Simulation summary

two-step thermal ALD of Ru on Ru(10-15) with a Ru(ethylbenzene)(1,3-CHD) half-cycle followed by the O3 half-cycle, doses: 10 Pa for 2 s then 100 Pa for 10 s, with 5 s purges, PhEt: ethylbenzene, chd: 1,3-cyclohexadiene | a mean-field microkinetic model on r2SCAN+rVV10//rev-vdW-DF2 (worse than guessing on published processes) (remark: this model missed its lab check; every site acts as a step edge in the model; the precursor already loosens a ligand as it lands; the model has no sink for the precursor's carbon, so any that stays limits growth; saturation is unsure, as dense layers rebuild the surface; unlimited, CVD-like growth from an endless supply of gas, with solid C favoured) | net Ru loading per cycle at T = 300 °C: 180 atoms/nm²